DFT results

nitrided GeO2 film on the Ge(001) substrate, Ge dangling bond (backed by three Ge) with added F (charge 0; 0.7 Å into the Ge from the interface; nearest its centre are F at 0.9 Å, Ge at 0.9 Å and Ge at 2.6 Å) in a stack
functional: PBEsol on HSE06 geometries
remark: atoms' shifts narrowly missed their lab check; one small model of the interface
initial-state Ge 2p XPS shift produced by the defect at a single atomic site 3.5 Å from its center: -0.06 eV
initial-state N 1s XPS shift produced by the defect at a single atomic site 3.7 Å from its center: 0.06 eV
initial-state Ge 2p XPS shift produced by the defect at a single atomic site 3.7 Å from its center: 0.01 eV
initial-state O 1s XPS shift produced by the defect at a single atomic site 3.8 Å from its center: 0.04 eV
initial-state Ge 2p XPS shift produced by the defect at a single atomic site 3.8 Å from its center: 0.03 eV
initial-state O 1s XPS shift produced by the defect at a single atomic site 4.0 Å from its center: 0.01 eV

HfO2/SiO2 on s-Si0.75Ge0.25(001) (pseudomorphic to Si), Si dangling bond (backed by two Ge and one Si) with Sb in place of the Si (charge 0; 0.2 Å into the Si0.75Ge0.25 from the Si0.75Ge0.25/SiO2 interface at the channel's lower face; nearest its centre are Sb at 0.0 Å, Ge at 2.6 Å and Ge at 2.6 Å) in a stack
functional: PBEsol on HSE06 geometries
remark: atoms' shifts narrowly missed their lab check; one small model of the interface; the alloy is an ordered stand-in
defect-induced Ge 2p XPS binding energy shift in the initial-state approximation, averaged over 2 atoms located 2.6 Å from the center of the defect: 0.08 eV
initial-state Si 2p XPS shift produced by the defect at a single atomic site 2.6 Å from its center: 0.07 eV
initial-state O 1s XPS shift produced by the defect at a single atomic site 3.3 Å from its center: -0.01 eV
defect-induced O 1s XPS binding energy shift in the initial-state approximation, averaged over 3 atoms located 3.4 Å from the center of the defect: 0.02 eV
initial-state Si 2p XPS shift produced by the defect at a single atomic site 3.4 Å from its center: 0.04 eV
initial-state O 1s XPS shift produced by the defect at a single atomic site 3.6 Å from its center: 0.01 eV

pseudomorphic Si0.5Ge0.5 on Si(001), Si vacancy (charge 0; 3.5 Å into the Si0.5Ge0.5 from the interface; nearest its centre are Ge at 2.0 Å, Si at 2.0 Å and Si at 2.0 Å) in a stack
functional: PBEsol on HSE06 geometries
remark: atoms' shifts narrowly missed their lab check; one small model of the interface
initial-state Ge 2p XPS shift produced by the defect at a single atomic site 2.0 Å from its center: 0.06 eV
defect-induced Si 2p XPS binding energy shift in the initial-state approximation, averaged over 2 atoms located 2.0 Å from the center of the defect: 0.42 eV
initial-state Ge 2p XPS shift produced by the defect at a single atomic site 2.1 Å from its center: 0.04 eV
initial-state Si 2p XPS shift produced by the defect at a single atomic site 3.5 Å from its center: 0.33 eV
initial-state Ge 2p XPS shift produced by the defect at a single atomic site 3.5 Å from its center: 0.12 eV
initial-state Ge 2p XPS shift produced by the defect at a single atomic site 3.6 Å from its center: 0.10 eV